{"compound": "ordered Hf0.5Zr0.5O2", "space_group": "Cmmm", "system": "substitutional aluminum on the zirconium site", "method": "HSE06", "remark": "the host's gap may be too narrow; not checked against measurements", "transition level above valence band (+1/-1) [eV]": 0.73, "transition level below conduction band (+1/-1) [eV]": 4.59}
{"compound": "cubic BAs", "space_group": "F-43m", "system": "substitutional oxygen on the arsenic site, off-centre O configuration, q = +1, n_def = 1 × 10^20 cm^-3, phonon–electron scattering omitted", "method": "HSE06 (partly with r²SCAN force constants) + T-matrix and Boltzmann transport", "remark": "the same calculation in r2SCAN missed its lab check on dopants that give free carriers; from a small supercell, whose images affect the defect strongly", "mean phonon-defect scattering rate from the force-constant change alone (1.5 THz) [ns⁻¹]": 1.3, "mean phonon-defect scattering rate from the force-constant change alone (2 THz) [ns⁻¹]": 5.3, "mean phonon-defect scattering rate from the force-constant change alone (3 THz) [ns⁻¹]": 140, "mean phonon-defect scattering rate from the force-constant change alone (4 THz) [ns⁻¹]": 120, "mean phonon-defect scattering rate from the force-constant change alone (6 THz) [ns⁻¹]": 85, "mean phonon-defect scattering rate from the force-constant change alone (8 THz) [ns⁻¹]": 88}